Calculated properties

Within r2SCAN+rVV10, NiCrO3 (P21/c, No. 14) is found to have a magnetic moment per atom of 0.0 Bohr magnetons per atom.
Ca2PtRhO6 (P21/m) was studied in r2SCAN (remark: the magnetic order is undecided), where its magnetic moment per atom equals 0.1 Bohr magnetons per atom.
Ba3AgSi5 (P-62m, No. 189) was studied in r2SCAN, where its magnetic moment per atom equals 0.0 Bohr magnetons per atom.
Within r2SCAN, LaMnZn (P4/nmm, No. 129) (remark: the magnetic order is undecided) is found to have a magnetic moment per atom of 1.3 Bohr magnetons per atom.
PH2Cl (P212121, No. 19) was studied in r2SCAN+D4, where its magnetic moment per atom equals 0.0 Bohr magnetons per atom.
LiAuI4 (P21/c, No. 14) was studied in PBE, where its magnetic moment per atom equals 0.0 Bohr magnetons per atom.
FeRhAs (Pnma, No. 62) was studied in PBE, where its magnetic moment per atom equals 0.7 Bohr magnetons per atom.
Within r2SCAN+U, Cs2Co2O5 (Aea2, No. 41) is found to have a magnetic moment per atom of 0.0 Bohr magnetons per atom.